Calculated properties

amorphous oxide of In and Zn in the atomic ratio 5:1, In atom (bonded to 6 O; to 5 O without the defect; 2.92 Å from the defect) at interstitial H (charge -1; as a hydroxyl; nearest metals In at 2.6 Å, In at 2.6 Å, In at 2.7 Å, Zn at 2.9 Å and In at 2.9 Å); HSE06 on r²SCAN geometries (remark: such values missed their lab check, which had only other elements; a learned potential made the glass; it may ionize in a larger cell; metals trap two of the electrons, and in HSE06 such forms are almost never as stable as charge +1; includes a lasting rearrangement of the glass); ¹¹⁵In NMR quadrupolar coupling parameter C_Q -314 MHz
SiH2(NEt2)2 adsorbed on bare Pd(111), adsorbed without dissociation, 0.61/nm²; r²SCAN+rVV10 (remark: at best metastable, as a reacted form is lower in r2SCAN+rVV10); length of the shortest adsorbate-to-surface H-Pd bond 2.04 Å; largest change in C–H bond distance upon adsorption 0.045 Å; largest change in Si–N bond distance upon adsorption 0.028 Å; largest change in C–N bond distance upon adsorption -0.014 Å
rutile GeO$_2$, clean (110) surface, ordered monolayer of the amine C8H19N (R-NH2 → RNH2*, R = octyl); BEEF-vdW on rev-vdW-DF2 geometries (remark: not checked against measurements; sensitive to the slab's thickness; a small difference, which magnifies errors); energy change per molecule added on taking the packing density from 2.80 to 3.74 per nm² (negative if energy is released) -0.7 eV
monoclinic HfO$_2$(-111) ALD starting surface with 2.3 terminal hydroxyls and 2.3 bridging hydroxyls (OH) per nm², reaction O-H* + MoCl5 → O-MoCl4* + HCl (first ligand exchange), 1.31 nm² surface cell; HSE06-D3(BJ)//r²SCAN+rVV10 (remark: r2SCAN+rVV10 missed its lab check on barriers; a higher saddle may lie on the way; a lower path may exist; other bonds change too); activation energy from the adsorbed state 1.37 eV
surface reaction N$_2$O_ads → NO_ads + N_ads on Mo(110) with 2.7 × 10¹⁴ cm⁻² of preadsorbed CH$_2$CHCH$_2$, surface cell area 1.12 nm²; harmonic transition-state theory on rev-vdW-DF2 (remark: this method missed its lab check on clean surfaces' barriers); common logarithm of the rate constant of the back reaction in s⁻¹ per site, at 300 °C and unit coverages -7.6; log10 of the reactive sticking coefficient at 300 °C, neglecting site blocking by the layer 0.0
zinc-blende ZnS [F-43m], Cl on S's site next to interstitial H, charge 0, C2v symmetry, local vibrational mode: the 2nd highest of 4, a bend or wag of H across its bonds to Zn and Zn; r2SCAN meta-GGA; KE(defect H)/KE(mode) 0.97; KE(defect Cl)/KE(mode) 0.02; displacement angle θ relative to ⟨100⟩ (defect H) 0 deg
theta-Al2O3 [C2/m], interstitial Zn, in the lowest form on its migration path; GGA-PBEsol (remark: a rival form or path lies close; not checked against measurements); P$_{min}$ (q = 0), lowest principal value of the elastic dipole tensor P$_{ij}$ (P > 0 for expansion) 16.2 eV; median of the three elastic dipole tensor eigenvalues for the defect with charge 0 (positive when the crystal tends to expand) 19.4 eV; P$_1$ in the 0 charge state (elastic dipole principal values ordered P$_1$ ≥ P$_2$ ≥ P$_3$, positive for dilatation of the crystal) 25.5 eV
bare rutile-phase TiO$_2$ (110) substrate, O atom (in ClMoO2; bonded to Mo, and to Ti of the surface) of reacted MoO2Cl2 (split into ClMoO2 (on O and Ti) and Cl (on Ti)), surface coverage 0.87 nm⁻²; r²SCAN+rVV10 (remark: other products may be lower); bond length d(O-Mo) 1.75 Å; adsorbate–surface O–Ti bond length 2.10 Å; height relative to the topmost heavy atom of the surface before adsorption 0.8 Å
clean (11-20) AlN, reaction PH3(g) → PH2* + H* (dissociative adsorption; PH2 goes to the Al atom and H to the N atom) at two bonded surface atoms (bare Al and bare N), 1.07 nm² supercell; r²SCAN+rVV10; newly formed P–Al bond distance in the final state 2.36 Å; newly formed H–N bond distance in the final state 1.02 Å
Ti$_3$AlC(001)/m-HfO$_2$(001)/Ti$_3$AlC(001) MIM structure, O atom (bonded to 2 Hf at 2.01 to 2.02 Å and 1 Ti at 2.13 Å; 2.9 Å from the defect's centre; 2.1 Å into the monoclinic HfO2(001) from the electrode's outer plane) at interstitial C (0.5 Å outside the electrode's outer plane) in a stack; LAK ΔSCF on r²SCAN geometries (remark: atoms' shifts narrowly missed their lab check; one small model of the interface; the stack's own moments are left out); ΔE$_B$(O 1s) relative to the same atom in the defect-free system -0.15 eV
Zr substituting for one Rh atom at a depth of 5.2 Å in Rh(110); r²SCAN+rVV10 on rescaled rev-vdW-DF2 geometries (remark: the same calculation in rev-vdW-DF2 missed its lab check on pure metals); E$_f$(Zr_Rh) with respect to solid Zr and Rh -2.33 eV
interstitial H near the interface of SiO2 on relaxed Si0.75Ge0.25(001), 0.2 Å inside the Si$_{0.75}$Ge$_{0.25}$ from interface no. 1, bonded to 2 Si for the +1 charge state, to 1 Si for the -1 charge state; HISS (remark: one site in one model; shallow levels aren't counted; its depth differs with its charge); lowest-energy charge state with the Fermi level at the Si$_{0.75}$Ge$_{0.25}$ valence band edge 1 e; stable charge state at the CBM of Si$_{0.75}$Ge$_{0.25}$ -1 e
HfSiO4 [I41/amd], Y on Hf's site next to Y on Hf's site, in its lowest form at each charge; HSEsol (remark: the supercell may bias an open shell's anisotropy; not checked against measurements); P$_{min}$ (q = 0), lowest principal value of the elastic dipole tensor P$_{ij}$ (P > 0 for expansion) 23.3 eV; median of the three elastic dipole tensor eigenvalues for the defect with charge 0 (positive when the crystal tends to expand) 25.7 eV; P$_1$ in the 0 charge state (elastic dipole principal values ordered P$_1$ ≥ P$_2$ ≥ P$_3$, positive for dilatation of the crystal) 31.6 eV
CH2OH adsorbed on Ru(10-15) precovered with 8.9 CO per nm², 1.35 nm² cell; optB88-vdW//rev-vdW-DF2 (remark: the same calculation in rev-vdW-DF2 missed its lab check on clean surfaces; the search may have missed a lower arrangement of the layer); reaction energy to form it from the gases CH$_4$, H$_2$O and H$_2$ 0.96 eV; shift in adsorption energy vs. the clean surface (positive if weaker) 0.61 eV
SiH$_3$CH$_3$* → CH$_3$* + SiH$_3$* on Br-precovered, Si-terminated Mo$_3$Si(110) (7.4 Br/nm²), surface cell area 1.35 nm²; r²SCAN+rVV10//rev-vdW-DF2 (remark: the same calculation in rev-vdW-DF2 missed its lab check on clean surfaces' barriers; the layer rearranges into a higher form than its reference, and a lower one may exist; an adsorbed state may be short-lived); transition-state energy relative to the separately adsorbed products 0.11 eV
the gas-phase protolysis BCl3 + CH3C(O)OH → BCl2OC(CH3)(O) + HCl; CCSD(T)//ωB97X-D3(BJ) (remark: the same calculation in ωB97M-V missed its lab check on activation energies); enthalpy barrier at 298 K with respect to the free reactants on the singlet potential energy surface -14.0 kJ/mol
In/Y co-doped zinc-blende AlN (4.17% In and 4.17% Y, as fractions of cation sites), fully relaxed Al$_{44}$In$_2$Y$_2$N$_{48}$ supercell, one special quasi-random structure; r²SCAN+rVV10 (remark: not checked against measurements); a lattice parameter 4.426 Å
near-interface O vacancy in HfO$_2$/GaAs(110), 4.2 Å into amorphous HfO$_2$ from interface 1, the upper GaAs(110) face against HfO$_2$, site bonded to 4 Hf; TASK (remark: one site in one model; the glass itself may hold the carrier; includes a wider rearrangement of the stack; the same calculation in HSE06 missed its lab check); E$_t$ − E$_v$ (0/-1), GaAs 1.17 eV
Ir(CH$_2$CHCH$_2$)(CO)$_3$(ads) → Ir(CO)$_3$(ads) + CH$_2$CHCH$_2$(ads) on Ir(100); r²SCAN+rVV10//rev-vdW-DF2 (remark: the same calculation in rev-vdW-DF2 missed its lab check; it probably has a faster way to split); activation barrier relative to the adsorbed reactant 0.38 eV; saddle-point energy with respect to the gaseous reactant -5.40 eV
cluster of 4 iron atoms on a silanized, (101)-oriented α-cristobalite SiO$_2$ substrate with 2.4 trimethylsilyloxy and 2.4 OH groups per square nanometre, adsorption only, no surface reaction; r²SCAN+rVV10 (remark: this method missed its lab check; may include a change of the surface itself; an atom lies within the surface; a lower flat form between the capping groups may have been missed; rests on an intact structure that is metastable against reacting with the surface; the flat form isn't level); total energy difference, heaped or upright configuration minus flat-lying configuration -1.66 eV
the aqueous cleavage of the Sn-O bond of Sn(OH)3-OSn(OH)2CH3 (a cluster model of a tin-oxo resist) by HCl, 3 further explicit waters, etchant at 1 mol/L, its parts already together, a path on which the metal first binds the new group; ωB97M-V/C-PCM//B3LYP-D4 (remark: this method missed its lab check; the change with temperature is unreliable; the metal has fewer neighbors than in many solids, so may react far more easily than its film; the metal may hold too few waters; ωB97M-V's barriers on metals are below measured ones; forms with a further bridge, which can be much lower, were left out); log10 of the pseudo-first-order Eyring rate constant per bond in s⁻¹ at 80 °C and 1 mol/L preassociated etchant 7.6
Ge(100)-p(2×2) (clean, buckled dimers), band of the skeletal bend at N bonded to two C and Ge (mixed with the Ge-N stretch of N bonded to two C and Ge; motion of the slab's own bonds; one mode per cell) at the reacting site after the step SiMe3(NMe2) → SiMe3* + NMe2*, cell area 1.3 nm²; rev-vdW-DF2 (remark: the product may have lower forms); band position (harmonic approximation) 335 cm⁻¹
gas-phase ligand-exchange reaction HfHI$_3$ + SiH$_4$ → HfH$_2$I$_2$ + SiH$_3$I; r²SCAN-D4//ωB97X-D3(BJ) (remark: not checked against measurements; the saddle lies below the separated products); enthalpy barrier at 298 K with respect to the free reactants on the singlet potential energy surface 82.3 kJ/mol
free-standing Hf$_{0.5}$Zr$_{0.5}$O$_2$ slab (parent phase: monoclinic P21/c, orientation: (011), cation layers: 8), Hf and Zr on alternating planes, each surface covered with 1 NH$_3$ per 38 Å² cell; r²SCAN+rVV10 (remark: not checked against measurements; sensitive to the arrangement of H); average bond length of NH$_2$ bonded to 2 cations on the surface with the higher vacuum level 2.29 Å; mean q$_{Bader}$ of NH$_2$ bound to 2 cations (face with higher E$_{vac}$) -0.60 e; mean cation–O bond length for 3-coordinate O on the higher-vacuum-level side 2.11 Å; average net Bader charge of O with 3 cation neighbors at the face with the higher E$_{vac}$ -1.32 e; average cation–OH bond length for OH coordinated to 1 cation on the higher-vacuum-level face 1.95 Å; average OH Bader charge on the termination with the higher vacuum level (species bound to 1 cation) -0.66 e
SiHI$_2$ on Si-terminated TaSi$_2$(10-12) with 3.9 preadsorbed N(CH$_3$)$_2$ per nm², surface cell area 1.53 nm²; r²SCAN+rVV10//rev-vdW-DF2 (remark: the same calculation in rev-vdW-DF2 missed its lab check on clean surfaces; the layer rearranges into a higher form than its reference, and a lower one may exist; an adsorbed state may be short-lived); shift in adsorption energy vs. the clean surface (positive if weaker) 1.10 eV
a Si vacancy near the interface of HfO2/SiO2 on Si(110), 0.6 Å into the Si from interface 4, the lower (110) face of Si against SiO2, at a site bonded to 1 O + 3 Si; HISS (remark: one site in one model; one charge is only metastable; the defect moves or rebonds away from this site; includes a wider rearrangement of the stack; the same calculation in HSE06 missed its lab check); (0/-1) charge transition level above the Si VBM 2.16 eV
m-ZrO$_2$, As incorporated on the O sublattice, O site with Zr coordination number 3 and average bond distance 2.09 Å, supercell moment 0 μB for charge +5, 1 μB for charge +4, metastable atomic arrangement for charge +4; DD-r²SCAN (remark: it has rearranged away from the named sites; one charge is never the lowest (negative U)); mass-weighted atomic displacement between the relaxed +5 and +4 charge states 2.62 amu^½ Å; peak atomic displacement for the +5/+4 charge-state pair 0.17 Å
amorphous Ga-Zn oxide (Ga:Zn = 5:1), O atom (bonded to 2 Ga and 1 Zn; to 3 Ga and 1 Zn without the defect; 2.33 Å from the defect) at an O vacancy with one H 3.9 Å away (charge -1; as H on metal; the missing O was bonded to 2 Ga and 2 Zn; the metals nearest to the vacant site are Ga at 1.4 Å, Ga at 1.7 Å, Ga at 2.1 Å, Ga at 3.0 Å and Ga at 3.6 Å); HSE06 on r²SCAN geometries (remark: such values missed their lab check; a learned potential made the glass; metals trap two of the electrons); ¹⁷O QCC (C_Q) 5.37 MHz
HfN(100) surface without adsorbates, recoil ejection of Hf from the surface, single trajectory, Hf bonded to 5 N atoms of the slab and 0.14 Å lower than the highest atom, given 10.5 eV of kinetic energy along the outward normal, 0.82 nm² supercell, T = 0 K; r²SCAN molecular dynamics; height gained by the hafnium atom after 16.08 fs 0.53 Å; height gained by the hafnium atom after 32.89 fs 1.06 Å; height gained by the hafnium atom after 49.74 fs 1.51 Å; height gained by the hafnium atom after 72.19 fs 2.00 Å; height gained by the hafnium atom after 103.07 fs 2.53 Å; height gained by the hafnium atom after 136.75 fs 3.02 Å
polar o-Hf$_{0.5}$Zr$_{0.5}$O$_2$ with 3.12% of the cations replaced by Ba and 1.56% of the O sites left vacant as compensation, (001) epitaxial film, biaxial strain of -3%, alloy modelled by one Zr$_{16}$Hf$_{15}$BaO$_{63}$ SQS, spatially uniform switching where the spacer layers turn polar and the polar layers turn into spacers; GGA-PBEsol (remark: the same calculation in r2SCAN+rVV10 missed its lab check; real films switch at far lower fields); intrinsic coercive field from the maximum slope of the switching path, forward 13.6 MV/cm; homogeneous-switching coercive field from the path's steepest slope, backward 10.1 MV/cm
InGaZnO$_4$ in the amorphous state, one Ne atom, at one cell's bottleneck, in a ring of 2 Ga, 3 In, 1 Zn and 6 O atoms, centred 1.75 Å from the nearest atom of the undisturbed glass, closest contact Ne to O 2.27 Å; r²SCAN on r²SCAN+rVV10 geometries (remark: not checked against measurements; a learned potential made the glass; bonds of the glass change; a lower path may be missing); permeation barrier (highest point on the lowest-barrier path through the glass, relative to the free gas) 2.64 eV; activation energy for diffusion, from the most stable site to the top of the easiest path through the glass 1.91 eV
gaseous BBrI, name: bromoiodoboron; G0W0@ωB97X-D3(BJ)//ωB97X-D3(BJ) (remark: not checked against measurements); binding energy of occupied level 1, counted from the highest, with levels of like energy grouped 8.4 eV; binding energy of occupied level 2, counted from the highest, with levels of like energy grouped 10.3 eV; binding energy of occupied level 3, counted from the highest, with levels of like energy grouped 10.5 eV; binding energy of occupied level 4, counted from the highest, with levels of like energy grouped 10.6 eV; binding energy of occupied level 5, counted from the highest, with levels of like energy grouped 11.9 eV; binding energy of occupied level 6, counted from the highest, with levels of like energy grouped 12.2 eV